First-principles data

bare W(110) surface relative to amorphous HfO₂ with 6.7 OH nm⁻², initial uptake of tetrakis(dimethylamido)hafnium after the inhibitor bis(dimethylamino)dimethylsilane (100 Pa; a full layer wherever it stays), precursor at 10 Pa / transition-state theory on optB88-vdW//r²SCAN+rVV10 (no better than guessing on published processes) (remark: r2SCAN+rVV10 missed its lab check on sticking probabilities; first steps on ideal surfaces, not a film's selectivity; one patch of a glass that a learned potential made; the limits are for a further step that takes 1 s or no time; this approach missed its lab check on selectivity; uptake on HfO2 is rough; uptake on W(110) may be too high) / log10 uptake-rate ratio, W(110) over HfO₂, at 150 °C (lower bound) -12.4 / log10 uptake-rate ratio, W(110) over HfO₂, at 250 °C (lower bound) -9.9 / log10 uptake-rate ratio, W(110) over HfO₂, at 350 °C (lower bound) -8.2 / log10(uptake rate on W(110) / uptake rate on HfO₂) at 150 °C, upper limit -5.4 / log10(uptake rate on W(110) / uptake rate on HfO₂) at 250 °C, upper limit -4.2 / log10(uptake rate on W(110) / uptake rate on HfO₂) at 350 °C, upper limit -3.4